DFT results

r2SCAN gives ordered LiAl0.5In0.5Se2 in I-4, no. 82 a hole effective mass mh* harmonically averaged over directions of 0.583 m₀ and a mixing energy relative to LiInSe2 and LiAlSe2 in the I-42d structure of -0.510 meV atom⁻¹.

r2SCAN predicts that the (11-20) face of ordered Hf0.5Zr0.5Se2 in R-3m, no. 166 (slab thickness = 9.9 Å) has an electron work function of 4.88 eV.

LDA gives the (11-20) face of EuGe2-type strontium digermanide (slab thickness = 6.2 Å) (remark: doubtful: it includes the strain energy of another functional's geometry) a surface energy per unit area of 0.89 J/m2.

LDA gives the (101) face of ThCr2Si2-type BaRh2As2 (slab thickness = 11.5 Å) a density of electronic states g(E) within roughly 0.2 eV on either side of the Fermi level of 0.542 states/eV per atom.

r2SCAN+SOC predicts that HfMoZrTi2N5 in Cm, no. 8 (remark: doubtful: it includes the strain energy of another functional's geometry) has an enthalpy of formation of -1.59 eV/atom.

optB88-vdW gives a neutral aluminum vacancy defect (site 2 of 4) in TiTaAl4 in Amm2, no. 38 (36-site supercell) a density of electronic states g(E) within roughly 0.4 eV on either side of the Fermi level of 0.445 states/eV per atom.

RPBE gives the (010) face of NbVO5 in Cm, no. 8 (slab thickness = 5.6 Å) an electron affinity of 4.40 eV.

PET-OMat-S+D3(BJ) (machine-learned potential) gives a neutral cadmium vacancy defect (next to 4 Te) in Cd3SeTe2 in P3m1, no. 156 (supercell size: 24 atoms, reference: pure elements) a formation enthalpy of 2.28 eV.

r2SCAN gives the (100) face of ordered TiGe0.5Si1.5 in C2, no. 5 (slab thickness = 6.3 Å) an electron work function of 4.26 eV.

HSE06@PBE gives the (100) face of GaAl2SbAs2 in I-4m2, no. 119 (slab thickness = 8.4 Å) an IP of 5.22 eV.

GFN1-xTB (tight binding) predicts that As substituting for Se (next to 3 Ti) in TiPtSe4 in P-3m1 (1 in 16) (remark: doubtful: it relaxed to a cell whose proportions differ from the given one's by over 8%) has a density of electronic states g(E) within roughly 0.4 eV on either side of the Fermi level of 0.937 states/eV per atom.

HSE06@PBE predicts that a free-standing 2D crystal of BiSb3S3Te3 in Cm, no. 8 (1L nanosheet) has a calculated minimum direct band gap of 1.354 eV.